Computed values

Formula, System, Functional, Remark, Smallest bond length d(Ga–O) [angstrom], Longest Ga-O bond distance [angstrom]
bare (010)-oriented β-Ga2O3 surface, "surface Ga atom (bonded to 4 O; 0.3 Å below the adsorbate-free surface's top heavy atom) beside intact adsorbed hexafluoroacetylacetone (enol), at a coverage of 0.73/nm²", r²SCAN+rVV10, "the surface is metastable, as it has a lower form; at best metastable, as a reacted form is lower; a bond of the surface opens", 1.83, 2.05